First-principles data

Calculations on C1b NiMnSb with DFT-PBE yield a net spin moment of 1.3 μB per atom. When it is measured, the saturation moment per atom is 1.28 μB (C1b).
Calculations on a sheet of CdMnCl4 (space group P2/m) (2 layers) with DFT (LDA) yield a net spin moment of 0.8 μB per atom.
With DFT-r2SCAN, we obtain for a (0001) slab of hcp Co (thickness t = 18.1 Å) a net spin moment of 1.8 μB per atom.
Calculations on a sheet of TiVP2Te6 (space group C2) (1 layer) with DFT (LDA) yield a net spin moment of 0.3 μB per atom.
With DFT-PBEsol, we obtain for a (101) slab of LaMn₂Ge₂ (lanthanum manganese germanide) (space group I4/mmm) (thickness t = 7.6 Å) a net spin moment of 1.1 μB per atom.
Calculations on Zr₃RuW₂Si₃ (zirconium ruthenium tungsten silicide) (space group Amm2) with DFT (LDA) yield a net spin moment of 0.0 μB per atom.
Calculations on Co₄Ni₂PtCu₅ intermetallic (space group Pmm2) with DFT (LDA) yield a net spin moment of 0.6 μB per atom.
Calculations on a (010) slab of CoFe intermetallic (space group Cmmm) (thickness t = 6.0 Å) with DFT (LDA) yield a net spin moment of 2.3 μB per atom.
With DFT-PBEsol, we obtain for L21 VCo₂Sn a net spin moment of 0.7 μB per atom. As measured, it has a saturation moment per atom of 0.302 μB (L2_1 Heusler).
With DFT-PBE, we obtain for a (111) slab of L12 MnPt₃ (thickness t = 4.5 Å) a net spin moment of 1.2 μB per atom.
Calculations on a slab cut parallel to the (001) plane of Co₂Pd intermetallic (thickness ≈ 12 Å, indexed as {110} in the underlying cubic cell, Mn substituted for the outermost Co) with DFT-PBE yield a net spin moment of 1.8 μB per atom.
Calculations on a (100) slab of MnFeNi₂ intermetallic (space group I-4m2) (thickness t = 7.1 Å) with DFT-PBEsol yield a net spin moment of 2.0 μB per atom.